At the HSE06 on r2SCAN geometries level, an O atom (bonded to 4 Zn; 3.17 Å from the defect) at an O vacancy holding one H (charge +1; as H on metal; the missing O was bonded to 4 Zn; nearest metals Zn at 1.6 Å, Zn at 2.0 Å, Zn at 2.1 Å, Zn at 2.9 Å and Zn at 3.5 Å) in a-GaZnO (Ga:Zn = 1:5) (remark: such values missed their lab check; a learned potential made the glass) shows a ¹⁷O C_Q of -2.83 MHz.

According to HSE06 on r2SCAN geometries, an O atom (bonded to 1 In and 2 Ga at 1.86 to 2.32 Å) in a-InGaO (In:Ga = 1:2) (defect-free quenched configuration #7) (remark: such values missed their lab check; a learned potential made the glass; the sign means little, as η is near 1) has a ¹⁷O C_Q of -4.33 MHz.

At the r2SCAN level, an O atom (bonded to 1 In and 2 Ga at 1.81 to 2.14 Å) in amorphous In-Ga oxide (In:Ga = 1:5) (defect-free, quenched sample 3) (remark: such values missed their lab check; a learned potential made the glass) shows a ¹⁷O C_Q of 4.86 MHz and an asymmetry parameter η of the electric field gradient tensor of 0.30.

According to LAK on r2SCAN geometries, an O atom (bonded to 4 In; 2.49 Å from the defect) at two interstitial H from a split H2 (charge 0; as one H on metal and a hydroxyl; the metals nearest to either H are In at 1.9 Å, In at 2.1 Å, In at 2.6 Å, In at 2.6 Å and In at 3.1 Å) in a-In2O3 (remark: such values missed their lab check; a learned potential made the glass; includes a lasting rearrangement of the glass) has a ¹⁷O C_Q of -0.90 MHz.

According to r2SCAN, an O atom (bonded to 2 Ga and 1 Zn; to 2 Ga and 2 Zn without the defect; 3.09 Å from the defect) at interstitial H (charge -1; as H on metal; nearest metals Zn at 1.6 Å, Zn at 1.8 Å, Ga at 2.5 Å, Zn at 3.1 Å and Zn at 3.3 Å) in amorphous In-Ga-Zn oxide (In:Ga:Zn = 1:3:6) (remark: such values missed their lab check; a learned potential made the glass; usually not the lowest form at this charge) has a ¹⁷O C_Q of -3.03 MHz and an asymmetry parameter η of the electric field gradient tensor of 0.86.

According to r2SCAN, an O atom (of a hydroxyl; neighbours In at 2.25 Å (which has 6 O), In at 2.27 Å (6 O), In at 2.28 Å (6 O); H at 0.983 Å; 0.98 Å from the defect) at interstitial H (charge +1; as a hydroxyl; nearest metals In at 2.8 Å, In at 2.9 Å, In at 2.9 Å, In at 3.0 Å and In at 3.0 Å) in a-In–Ga–Zn–O with cation ratio In:Ga:Zn = 10:1:1 (remark: such values missed their lab check; a learned potential made the glass; includes a lasting rearrangement of the glass) has a ¹⁷O C_Q of -5.28 MHz and an asymmetry parameter η of the electric field gradient tensor of 0.14.

At the LAK on r2SCAN geometries level, an O atom (bonded to 3 In; 3.53 Å from the defect) at interstitial H (charge +1; as a hydroxyl; nearest metals Zn at 2.6 Å, In at 2.6 Å, Ga at 2.6 Å, In at 2.7 Å and Zn at 2.8 Å) in amorphous InGaZnO4 (remark: such values missed their lab check; a learned potential made the glass; includes a lasting rearrangement of the glass) shows a ¹⁷O C_Q of 2.54 MHz.

According to r2SCAN, an O atom (bonded to 2 Ga and 1 Zn; 2.38 Å from the defect) at an O vacancy (charge 0; the missing O was bonded to 2 In and 1 Ga; nearest metals Ga at 1.5 Å, In at 2.4 Å, In at 2.5 Å, Zn at 2.9 Å and Ga at 2.9 Å) in amorphous In-Ga-Zn oxide (In:Ga:Zn = 2:3:1) (remark: such values missed their lab check; a learned potential made the glass) has a ¹⁷O C_Q of 5.29 MHz and an asymmetry parameter η of the electric field gradient tensor of 0.74.

At the HSE06 on r2SCAN geometries level, an O atom (bonded to 3 In and 1 Zn at 2.02 to 2.31 Å) in a-In–Ga–Zn–O with cation ratio In:Ga:Zn = 2:1:2 (defect-free quenched configuration #6) (remark: such values missed their lab check; a learned potential made the glass) shows a ¹⁷O C_Q of -2.61 MHz.

At the r2SCAN level, an O atom (bonded to 2 In and 1 Ga; 3.24 Å from the defect) (the higher in coupling of 2 such) at an O vacancy (charge +2; the missing O was bonded to 1 In and 2 Ga; nearest metals In at 2.4 Å, Ga at 2.9 Å, In at 3.3 Å, Ga at 3.4 Å and Ga at 3.5 Å) in amorphous In-Ga oxide (In:Ga = 1:1) (remark: such values missed their lab check; a learned potential made the glass; includes a lasting rearrangement of the glass) shows a ¹⁷O C_Q of 5.86 MHz and an asymmetry parameter η of the electric field gradient tensor of 0.39.

According to r2SCAN, an O atom (bonded to 4 Zn; 3.37 Å from the defect) at an O vacancy (charge 0; the missing O was bonded to 1 In and 3 Zn; nearest metals Zn at 1.7 Å, Zn at 1.7 Å, Zn at 1.7 Å, In at 2.5 Å and In at 3.4 Å) in a-InZnO (In:Zn = 1:5) (remark: such values missed their lab check; a learned potential made the glass) has a ¹⁷O C_Q of 1.82 MHz and an asymmetry parameter η of the electric field gradient tensor of 0.54.

At the LAK on r2SCAN geometries level, an O atom (bonded to 1 In and 2 Ga; 3.00 Å from the defect) at an O vacancy (charge 0; the missing O was bonded to 2 Ga and 1 Zn; nearest metals Ga at 1.5 Å, Ga at 1.6 Å, Zn at 1.9 Å, Ga at 3.5 Å and Zn at 3.5 Å) in a-In–Ga–Zn–O with cation ratio In:Ga:Zn = 1:3:2 (remark: such values missed their lab check; a learned potential made the glass) shows a ¹⁷O C_Q of 5.22 MHz.